Calculated properties

crystal, method, remark, result
Al₀.₅₇Si₀.₄₃Ox glass, r2SCAN+rVV10, a learned potential made the glass, density (d) 2.696 g/cm³; modulus of elasticity in tension 102 GPa; average cation coordination 4.21; bond length averaged over all bonds 1.723 Å; formation energy per atom -3.07 eV per atom
amorphous Si50Ge17Se33, r2SCAN+rVV10, a learned potential made the glass, density (d) 3.560 g/cm³; modulus of elasticity in tension 54.7 GPa; mean coordination number 3.35; bond length averaged over all bonds 2.373 Å; formation energy per atom -0.0491 eV per atom
zinc tin oxide glass (Zn₀.₇₃Sn₀.₂₇O₁.₂₇), DFT (r2SCAN), a learned potential made the glass, static dielectric constant 14.4
indium gallium zinc oxide glass (In₀.₅₃Ga₀.₃₇Zn₀.₁O₁.₄₅), DFT (r2SCAN), a learned potential made the glass, static dielectric constant 13.5
"Si-Ta-Al-O-N glass (cation ratio Si:Ta:Al = 78:16:6, N/(N+O) = 0.34)", hybrid DFT (HSE06), a learned potential made the glass, calculated band gap Eg including band-tail states 3.52 eV
amorphous Al57Zr22Hf21 oxynitride with 50% N, r2SCAN with HSE06's shift, a learned potential made the glass, calculated band gap energy by the Tauc method 3.58 eV; refractive index at 633 nm 2.245
tin indium oxide glass (Sn₀.₆₉In₀.₃₁O₁.₈₄₅), DFT (r2SCAN), a learned potential made the glass, static dielectric constant 15.0
"Ge–Sb–Te–Se glass (49 at.% Ge, 6 at.% Sb, 18 at.% Te and 27 at.% Se)", r2SCAN+rVV10, a learned potential made the glass, density (d) 5.162 g/cm³; modulus of elasticity in tension 32.6 GPa; mean coordination number 3.06; bond length averaged over all bonds 2.565 Å; formation energy per atom -0.0252 eV per atom
Hf₀.₃₈La₀.₃₆Zr₀.₂₆Ox glass, r2SCAN+rVV10, a learned potential made the glass, density (d) 7.054 g/cm³; modulus of elasticity in tension 105 GPa; average cation coordination 6.49; bond length averaged over all bonds 2.262 Å; formation energy per atom -3.74 eV per atom
titanium silicon oxide glass (Si/(Ti+Si) = 0.28), r2SCAN+rVV10, a learned potential made the glass, density (d) 3.342 g/cm³; modulus of elasticity in tension 92.5 GPa; average cation coordination 5.00; bond length averaged over all bonds 1.859 Å; formation energy per atom -3.17 eV per atom
"Ge–Te–Se glass (48 at.% Ge, 32 at.% Te and 20 at.% Se)", r2SCAN with HSE06's shift, "a learned potential made the glass; this method failed a lab check: Tauc gap, between like materials", calculated band gap energy by the Tauc method 0.437 eV
Nb₀.₂₈Hf₀.₂₂Te₀.₅Ox glass, r2SCAN with HSE06's shift, a learned potential made the glass, calculated band gap energy by the Tauc method 3.68 eV; refractive index at 633 nm 2.135
"Zr-Hf-Al-Sr-O-N glass (cation ratio Zr:Hf:Al:Sr = 50:27:18:5, N/(N+O) = 0.32)", r2SCAN+rVV10, a learned potential made the glass, density (d) 6.399 g/cm³; modulus of elasticity in tension 151 GPa; average cation coordination 5.89; bond length averaged over all bonds 2.141 Å; formation energy per atom -2.91 eV per atom
Zn₀.₃₈Sn₀.₃₆Al₀.₂₆Ox glass, r2SCAN with HSE06's shift, a learned potential made the glass, refractive index at 633 nm 1.954
Si glass (ρ = 2.378 g/cm³), r2SCAN+rVV10, a learned potential made the glass, modulus of elasticity in tension 128 GPa; mean coordination number 4.01; bond length averaged over all bonds 2.344 Å; formation energy per atom 0.234 eV per atom; pressure 1.9 GPa
amorphous Si53Al25Ti22 oxide, r2SCAN with HSE06's shift, a learned potential made the glass, calculated band gap energy by the Tauc method 4.51 eV; refractive index at 633 nm 1.693